Task: estimate the PET-OMat-S (machine-learned potential) result for AuGa5Te8 (gold gallium telluride) [P-42m].
Answer: bulk modulus 28 GPa

Q: What does hybrid DFT (HSE06) give for intermetallic ZnAgIn2Al6 [Amm2]?
A: The bulk modulus is 63 GPa.

Q: What does hybrid DFT (HSE06) give for intermetallic MgAuIn [F-43m]?
A: The bulk modulus is 69 GPa.

Q: What does DFT (PBEsol) give for Zn4TaNbN6 (zinc tantalum niobium nitride) [Cm]?
A: The bulk modulus is 156 GPa.

Task: estimate the PET-MAD-S 1.6 (machine-learned potential) result for ordered Zr0.5Ti0.5Si [Amm2].
Answer: bulk modulus 135 GPa

Q: What does hybrid DFT (HSE06) give for intermetallic YZrCu2In2 [P-6m2]?
A: The bulk modulus is 85 GPa.

Task: estimate the PET-OMAD-S (machine-learned potential) result for AlInNa2SeS3 [P1].
Answer: bulk modulus 28 GPa

Q: What does PET-OMat-S+D3(BJ) (machine-learned potential) give for ordered GaTe0.5S0.5 [C2/m]?
A: The bulk modulus is 28 GPa.

Task: estimate the DFT (PBEsol) result for CuMg3S3Se [Cm].
Answer: bulk modulus 60 GPa

Task: estimate the PET-OMat-S (machine-learned potential) result for Ge5S2Se2Te [R3m].
Answer: bulk modulus 34 GPa

Q: What does DFT (PBEsol) give for intermetallic Ti2Mo2Ru [I4/mmm]?
A: The bulk modulus is 222 GPa.

Q: What does hybrid DFT (HSE06) give for Sr2SnPbSi (strontium tin lead silicide) [Pm]?
A: The bulk modulus is 33 GPa.

Task: estimate the MACE-MPA-0 (machine-learned potential) result for Zn5S2Te3 [I-4m2].
Answer: bulk modulus 50 GPa

Task: estimate the DFT (PBEsol) result for ScYCO [P63mc].
Answer: bulk modulus 142 GPa

Task: estimate the DFT (PBEsol) result for ordered TaW0.5Mo0.5 [P4mm].
Answer: bulk modulus 253 GPa

Task: estimate the MACE-MPA-0 (machine-learned potential) result for SnPbCaSrO6 [Pc].
Answer: bulk modulus 126 GPa

Q: What does MACE-MPA-0 (machine-learned potential) give for intermetallic SrZrCo2 [P4/mmm]?
A: The bulk modulus is 59 GPa.

Q: What does hybrid DFT (HSE06) give for Fe4Al3GaGe4 (iron aluminum gallium germanide) [I4mm]?
A: The bulk modulus is 150 GPa.

Q: What does optB88-vdW give for LiCuSc2Te4 (lithium copper scandium telluride) [I-42m]?
A: The bulk modulus is 36 GPa.

Q: What does DFT (PBEsol) give for CaSrNCl [P63mc]?
A: The bulk modulus is 58 GPa.

Q: What does MACE-MPA-0 (machine-learned potential) give for TaMoN2 [Pmma]?
A: The bulk modulus is 412 GPa.

Q: What does DFT (PBEsol) give for BaGeF4 [Amm2]?
A: The bulk modulus is 43 GPa.

Task: estimate the DFT (PBEsol) result for TiRh2Ge2 (titanium rhodium germanide) [I4/mmm].
Answer: bulk modulus 172 GPa

Q: What does DFT (r2SCAN) give for intermetallic NaRhGa [P4/nmm]?
A: The bulk modulus is 39 GPa.